According to r2SCANh, ordered Mg0.125Zn0.875O2 [R-3, no. 148] has a calculated density of 5.36 g cm⁻³ and an energy above the convex hull of competing phases of 213 meV per atom.
According to DFT-HSE06, beta-NaGaO2 has a calculated band-gap energy of 4.69 eV.
According to RPBE, TmNi2P2 (103) [I4/mmm, no. 139] has a ΔE_CO* (RPBE) of -1.01 eV.
According to r2SCAN+rVV10, ZnInSbSe (01-18) [R3m, no. 160] has a surface energy per unit area of 0.42 J/m2.